At the PBEsol level, a (11-20) slab of TiSiC2 (space group P3m1, no. 156) (4.9 Å thin film) shows a theoretical smallest direct gap of 0.536 eV. According to RPBE, a (11-20) slab of ordered ZnS0.5Se0.5 (space group P3m1, no. 156) (3.9 Å thin film) (remark: doubtful: it includes the strain energy of another functional's geometry) has an E_surf of 0.1 J m⁻². According to PBEsol, a tin substitutional on gallium in Ga2AlP2As (space group I-4m2, no. 119) (1 of 10 replaced) has a length of lattice vector a of 3.927 angstrom, a unit-cell edge length c of 16.66 angstrom, a mean dopant-site bond length (CN = 4) of 2.571 angstrom and an atomic volume change ΔΩ/Ω_0 of 1.781 %. At the HSE06@PBE level, ordered In0.5Ga0.5Se (space group P63mc, no. 186) shows a theoretical smallest direct gap of 1.081 eV. According to PBEsol, the (100) surface of Al5P3Sb2 (space group I-4m2) (4.1 Å film) has a theoretical energy gap of 1.1 eV. At the PBE level, a (11-20) slab of CsVBr3 (space group P63/mmc, no. 194) (14.9 Å thin film) (remark: not the ground state) shows a valence band maximum below the vacuum level of 2.9 eV. According to LDA, a lead substitutional on bismuth (site 1 of 3) in nevskite (BiSe) (1 of 18 replaced) has a theoretical occupied-unoccupied gap of 0.000 eV. According to PBEsol, a (100) slab of IrPd2NiGe2 (space group P4/nmm, no. 129) (5.6 Å thin film) has a work function φ of 4.9 eV.